Computed values

According to r2SCAN, cesium mercury fluoride (Cs2HgF4) (I4/mmm, #139) has an electron Fröhlich parameter αe of 5.31, a binding energy of the electron polaron of 156 meV, a m*_pol (electron) of 2.9 mₑ, an αh of 7.10 and a mean LO phonon frequency ωLO of 27 meV.
According to r2SCAN, Cd3O2S (Cc) has an electron Fröhlich parameter αe of 0.345, a binding energy of the electron polaron of 16 meV, a m*_pol (electron) of 0.096 mₑ, an αh of 1.13, a hole-polaron binding energy Eb of 55 meV and a mean LO phonon frequency ωLO of 48 meV.
According to r²SCAN+rVV10 and r²SCAN, rubidium tin arsenide (Rb2SnAs2) (Ibam, #72) has an electron Fröhlich parameter αe of 0.973, a binding energy of the electron polaron of 15 meV, a m*_pol (electron) of 0.22 mₑ, an αh of 2.48, a hole-polaron binding energy Eb of 40 meV and a polaronic hole mass of 1.9 mₑ.
According to r2SCAN, lanthanum palladium oxide (La2Pd2O7) (Fd-3m, #227) has an electron Fröhlich parameter αe of 1.27, a binding energy of the electron polaron of 51 meV, a m*_pol (electron) of 1.4 mₑ, an αh of 1.67, a hole-polaron binding energy Eb of 68 meV and a polaronic hole mass of 2.5 mₑ.